Simulation summary

r²SCAN+rVV10 predicts that FrTiTe2 [C2/c] has an average volume per atom of 42.0 Å³ per atom.
r²SCAN+rVV10 shifted to the HSE06 gap gives TlNbO3 [R-3] a direct absorption onset at α = 1 μm⁻¹ of 3.99 eV, a computed E_onset − E_g of 0.89 eV, a direct absorption onset at α = 10 μm⁻¹ of 4.24 eV, a direct contribution to the absorption coefficient at 589 nm of 0.00 per μm and an ideal PCE at 0.5 μm absorber thickness (direct transitions only) of 0.0 %.